DFT results

- dibarium ferrite (Ba₂Fe₂O₅) (C2/c): r²SCAN+U shifted to the HSE06 gap energy at which direct absorption first reaches 1 per micrometre 4.44 eV, calculated E_onset − Eg 0.07 eV, energy at which direct absorption first reaches 10 per micrometre 4.53 eV, optical absorption coefficient for vertical transitions at a wavelength of 589 nm 0.00 per μm, ideal solar cell efficiency η (thickness L = 0.5 μm, direct absorption) 0.0 %
- CsCd₂Cl₅ (Cmcm): r²SCAN+rVV10 shifted to the HSE06 gap energy at which direct absorption first reaches 1 per micrometre 4.80 eV, calculated E_onset − Eg 0.55 eV, energy at which direct absorption first reaches 10 per micrometre 5.40 eV, optical absorption coefficient for vertical transitions at a wavelength of 589 nm 0.00 per μm, ideal solar cell efficiency η (thickness L = 0.5 μm, direct absorption) 0.0 %
- CoSiO3 (Pbca): r²SCAN+U shifted to the HSE06 gap energy at which direct absorption first reaches 1 per micrometre 4.29 eV, calculated E_onset − Eg 0.01 eV, energy at which direct absorption first reaches 10 per micrometre 6.37 eV, optical absorption coefficient for vertical transitions at a wavelength of 589 nm 0.00 per μm, ideal solar cell efficiency η (thickness L = 0.5 μm, direct absorption) 0.0 %
- langasite-type BNGS: r²SCAN shifted to the HSE06 gap energy at which direct absorption first reaches 1 per micrometre 5.31 eV, calculated E_onset − Eg 0.10 eV, energy at which direct absorption first reaches 10 per micrometre 5.32 eV, optical absorption coefficient for vertical transitions at a wavelength of 589 nm 0.00 per μm, ideal solar cell efficiency η (thickness L = 0.5 μm, direct absorption) 0.0 %